Computed values

r²SCAN+rVV10//rev-vdW-DF2 gives the TiSi2(111) surface reaction Si3H8* → SiH3SiH2SiH2* + H* (C54 structure, Si-terminated slab, 8.8 at./nm² of preadsorbed Br) (1.36 nm² surface supercell) (remark: the same calculation in rev-vdW-DF2 missed its lab check on clean surfaces' barriers; the layer has a lower arrangement that the search missed; the surface itself rearranges; counts from the reactant's rearranged layer; the top may be too high, as its layer is in a higher form than the reactant's; the search may have missed a lower arrangement of the layer; may include a further rebuilding of the surface; the layer is metastable; it binds differently on the clean surface) a transition-state energy relative to that on the clean surface, both referenced to the gas phase of 2.70 eV. optB88-vdW//rev-vdW-DF2 gives the surface reaction Cu(acac)2* -> Cu(CH3C(O)CHC(CH2)O)(acac)* + H* on CH3CH(CH2)CH3-precovered, Al-terminated θ-CuAl2(001) (2.7 CH3CH(CH2)CH3/nm²) (1.83 nm² cell, acac: acetylacetonate) (remark: the same calculation in rev-vdW-DF2 missed its lab check on clean surfaces' barriers; the surface itself rearranges; the layer rearranges into a higher form than its reference, and a lower one may exist; the search may have missed a lower arrangement of the layer; the clean surface was searched harder than the layer) a transition-state energy relative to that on the clean surface, both referenced to the gas phase of -0.15 eV. r²SCAN+rVV10//rev-vdW-DF2 predicts that the reaction Rh(CH2CHCHCH2)(Cp)* + O* → Rh(CH2CHCHCH)(Cp)* + OH* on Rh(111) precovered with 10.2 O per nm² (1.57 nm² cell) (remark: the same calculation in rev-vdW-DF2 missed its lab check on clean surfaces' barriers; only an estimate, as no saddle converged; the slab's lower magnetic state isn't used; the clean surface's cell may differ in width; it binds differently on the clean surface) has a transition-state energy relative to that on the clean surface, both referenced to the gas phase of 2.40 eV. r²SCAN+rVV10//rev-vdW-DF2 predicts that SiH4* + Cl* → SiH3* + HCl* on Ni/Si-terminated NiSi(111) with 6.9 Cl/nm² precoverage (1.16 nm² surface supercell) (remark: the same calculation in rev-vdW-DF2 missed its lab check on clean surfaces' barriers; the surface itself rearranges; DFT didn't follow the whole path; it binds differently on the clean surface) has a transition-state energy relative to that on the clean surface, both referenced to the gas phase of 1.00 eV. rev-vdW-DF2 predicts that decomposition of adsorbed Ru(CH2CHCHCH2)(CO)3 to adsorbed Ru(CH2CHCHCH2)(CO)2 and adsorbed CO on Ru(0001) with 10.1 preadsorbed O atoms per nm² (1.59 nm² surface supercell) (remark: this method missed its lab check on clean surfaces' barriers; the barrier may be too high, as the path starts above the reactants' lowest state; the saddle has no imaginary mode on a rigid slab; it binds differently on the clean surface) has a transition-state energy relative to that on the clean surface, both referenced to the gas phase of 2.43 eV. r²SCAN+rVV10//rev-vdW-DF2 predicts that the reaction Ir(CH2CHCH2)3* → Ir(CH2CHCH2)2* + CH2CHCH2* on Ir(111) precovered with 1.9 CH2CHCH2 per nm² (1.61 nm² cell) (remark: the same calculation in rev-vdW-DF2 missed its lab check on clean surfaces' barriers; it binds differently on the clean surface; the clean surface's value is doubtful) has a transition-state energy relative to that on the clean surface, both referenced to the gas phase of 0.94 eV. RPBE//rev-vdW-DF2 predicts that the reaction CH3CH2I* → C2H5* + I* on Mo(110) precovered with 1.7 PhEt per nm² (1.75 nm² cell, PhEt: ethylbenzene) (remark: a structure isn't fully relaxed; the search may have missed a lower arrangement of the layer; the clean surface's cell may differ in width) has a transition-state energy relative to that on the clean surface, both referenced to the gas phase of 0.50 eV. optB88-vdW//rev-vdW-DF2 predicts that the dissociation of adsorbed SiH3N(CH3)2 into adsorbed SiH2N(CH3)2 and H on Cl-covered, Si-terminated tetragonal MoSi2(112) (8.1 Cl nm⁻²) (1.24 nm² surface supercell) (remark: the same calculation in rev-vdW-DF2 missed its lab check on clean surfaces' barriers; the layer has a lower arrangement that the search missed; the saddle has no imaginary mode on a rigid slab; the surface itself rearranges; may include a further rebuilding of the surface; it binds differently on the clean surface) has a transition-state energy relative to that on the clean surface, both referenced to the gas phase of 1.62 eV. RPBE//rev-vdW-DF2 gives the reaction Al(CH3)3* → Al(CH3)2* + CH3* on Al/Sc-terminated Al3Sc(111) precovered with 5.2 I per nm² (1.16 nm² surface supercell) (remark: the layer rearranges into a higher form than its reference, and a lower one may exist; it binds differently on the clean surface) a transition-state energy relative to that on the clean surface, both referenced to the gas phase of 1.44 eV. RPBE//rev-vdW-DF2 predicts that MoO2Cl2* → MoO2Cl* + Cl* on O-precovered, Si-terminated Mo3Si(110) (11.8 O/nm²) (1.35 nm² surface supercell) (remark: the layer has a lower arrangement that the search missed; the surface itself rearranges; the layer rearranges into a higher form than its reference, and a lower one may exist) has a transition-state energy relative to that on the clean surface, both referenced to the gas phase of 2.33 eV. rev-vdW-DF2 gives the reaction Ru(CO)4* → Ru(CO)3* + CO* on Ru/Si-terminated CsCl-type RuSi(110) precovered with 4.1 I per nm² (0.97 nm² surface supercell) (remark: this method missed its lab check on clean surfaces' barriers; the saddle has no imaginary mode on a rigid slab; the saddle is mainly another motion than the bond's breaking; the clean surface's value is doubtful) a transition-state energy relative to that on the clean surface, both referenced to the gas phase of 1.11 eV. optB88-vdW//rev-vdW-DF2 gives the SiH3Cl* → SiH2Cl* + H* step on Si-terminated CoSi2(111) at a 1,4-diisopropyl-1,4-diazabutadiene (iPr-dad) precoverage of 0.7 nm⁻² (1.49 nm² cell, iPr-dad: 1,4-diisopropyl-1,4-diazabutadiene) (remark: the same calculation in rev-vdW-DF2 missed its lab check on clean surfaces' barriers; the saddle is mainly another motion than the bond's breaking; the clean surface's cell may differ in width; DFT didn't follow the whole path; the clean surface's value is doubtful) a transition-state energy relative to that on the clean surface, both referenced to the gas phase of -0.10 eV.